When WMoSeTe2S in P3m1 (+1.5% biaxial strain in the (0001) plane) is calculated with rev-vdW-DF2, the lattice strain Δd/d0 of the (0001) planes is -0.674 %.
We ran PBEsol on GaInSc2O6 in R3, rhombohedral (biaxial ε∥ = -0.75%, (0001) plane) and found that its lattice strain Δd/d0 of the (0001) planes is 0.723 %.
When Ti2Ta2VZrC6 in P3m1, trigonal (biaxial ε∥ = -1%, (0001) plane) is calculated with PBEsol, the lattice strain Δd/d0 of the (0001) planes is 0.655 %.
When HfNbO4 in R-3m (-1% biaxial strain in the (0001) plane) is calculated with PBEsol, the lattice strain Δd/d0 of the (0001) planes is 1.349 %.
When Mo2W2S3Se5 in P3m1, trigonal (biaxial ε∥ = -3%, (0001) plane) is calculated with PBE+D3(BJ), the lattice strain Δd/d0 of the (0001) planes is 1.144 %.
We ran PBEsol on MoHfN2 in P-6m2, hexagonal (biaxial ε∥ = +0.75%, (0001) plane) and found that its lattice strain Δd/d0 of the (0001) planes is -0.628 %.
When Cd2Mg2Se3Te in P3m1, trigonal (biaxial ε∥ = +1.2%, (0001) plane) is calculated with PBE, the lattice strain Δd/d0 of the (0001) planes is -0.995 %.
When ZnCuSe2 in R3m, rhombohedral (biaxial ε∥ = -2%, (0001) plane) is calculated with r2SCAN, the lattice strain Δd/d0 of the (0001) planes is 1.726 %.
We ran PBEsol on MgCd2S3 in P3m1, trigonal (biaxial ε∥ = +3.6%, (0001) plane) and found that its lattice strain Δd/d0 of the (0001) planes is -3.139 %.
We ran LDA on InGaPAs in R3m (+0.75% biaxial strain in the (0001) plane) and found that its lattice strain Δd/d0 of the (0001) planes is -0.405 %.
We ran r2SCAN on Ag3Ni2In in P-6m2 (-1% biaxial strain in the (0001) plane) and found that its lattice strain Δd/d0 of the (0001) planes is 0.800 %.
When ScGe2SbTe5 in P3m1 (+0.5% biaxial strain in the (0001) plane) is calculated with rev-vdW-DF2, the lattice strain Δd/d0 of the (0001) planes is -0.429 %.
When AlZr2N MAX phase (biaxial ε∥ = -2%, (0001) plane) is calculated with PBE, the lattice strain Δd/d0 of the (0001) planes is 1.532 %.
We ran PBEsol on molybdenum mononitride in P6_3/mmc, hexagonal (biaxial ε∥ = -1%, (0001) plane) and found that its lattice strain Δd/d0 of the (0001) planes is 0.521 %.
When Sn5SSe4 in R-3m, rhombohedral (biaxial ε∥ = -0.5%, (0001) plane) is calculated with PBEsol, the lattice strain Δd/d0 of the (0001) planes is 0.570 %.
We ran PBE on Na3BrI2 in P-3m1 (+2% biaxial strain in the (0001) plane) and found that its lattice strain Δd/d0 of the (0001) planes is -1.729 %.
We ran PBE on Zn2SSe in P3m1, trigonal (biaxial ε∥ = +3%, (0001) plane) and found that its lattice strain Δd/d0 of the (0001) planes is -1.660 %.
When GaIn3Cd2O8 in R-3m, rhombohedral (biaxial ε∥ = +1.6%, (0001) plane) is calculated with PBE, the lattice strain Δd/d0 of the (0001) planes is -1.328 %.
We ran r2SCAN on Cu8Ag2TaY in R3m, rhombohedral (biaxial ε∥ = +2%, (0001) plane) and found that its lattice strain Δd/d0 of the (0001) planes is -1.551 %.
When TaTiHfN3 in P-3m1, trigonal (biaxial ε∥ = -1.5%, (0001) plane) is calculated with LDA, the lattice strain Δd/d0 of the (0001) planes is 1.392 %.
We ran LDA on AlGa3N4 in P3m1, trigonal (biaxial ε∥ = +1%, (0001) plane) and found that its lattice strain Δd/d0 of the (0001) planes is -0.499 %.
When WMoCSi in P3m1 (-2% biaxial strain in the (0001) plane) is calculated with PBEsol, the lattice strain Δd/d0 of the (0001) planes is 1.486 %.
We ran PBE on CuPt-ordered InGaP2 in R3m (-2% biaxial strain in the (0001) plane) and found that its lattice strain Δd/d0 of the (0001) planes is 1.001 %.
We ran PBEsol on Sn2ZnMgO6 in R3, rhombohedral (biaxial ε∥ = +2.4%, (0001) plane) and found that its lattice strain Δd/d0 of the (0001) planes is -1.875 %.